ordered CdS0.5Se0.5 in P3m1
functional: optB86b-vdW
formation energy per atom: -0.6 eV atom⁻¹

Au1 Mo1 Nb2 in Fm-3m
functional: HSE
softest optical mode frequency at q = 0 (negative if unstable): 124.0 cm⁻¹